Simulation summary

crystal; symmetry; system; functional; remark; ω_max(Γ) [cm^-1]
Si2Ge3C; #44; +1% isotropic strain within the (001) plane; PBEsol; without LO-TO splitting; 637
Ga4Te3Se3; P1; at 6 GPa; PBEsol; without LO-TO splitting; 286
inverse spinel Mg2SnO4; #74; -; PBEsol; without LO-TO splitting; 633
Zr2FeZn; P4/mmm; -; HSE06; "doubtful: the run may have ended in a false, metastable or unconverged electronic or spin state; without LO-TO splitting"; 186
AlBP2; #115; in the AlBAs2 lattice; r2SCAN; without LO-TO splitting; 624
VNi; #11; +1.6% strain applied along the [010] axis; MEAM (force field); without LO-TO splitting; 347
Ba3Al3Ge2SbO14; #150; in the Ba3Ga3Ge2SbO14 lattice; r2SCAN; without LO-TO splitting; 855
YLu3C2F4; #8; -; PBEsol; without LO-TO splitting; 609
ordered Mg0.5Cd0.5O; #166; +1.6% isotropic strain within the (0001) plane; r2SCAN; without LO-TO splitting; 503
AuBr3; #2; -; r²SCAN+D3(BJ); without LO-TO splitting; 251
Pd3Au; #139; -2.25% isotropic strain within the (100) plane; EAM (force field); without LO-TO splitting; 198
HfZn3; #221; -; PBEsol; without LO-TO splitting; 195
Ge5Si2C; #156; uniaxially strained by +1.5% along [11-20], zero transverse strain; PBEsol; without LO-TO splitting; 726
WSCl4; #2; -; r²SCAN+D3(BJ); without LO-TO splitting; 572
MgTi5; #187; at p = 10 GPa; EAM (force field); without LO-TO splitting; 363
Hf3SiO8; #121; -; PET-OMAD-S (machine-learned potential); without LO-TO splitting; 830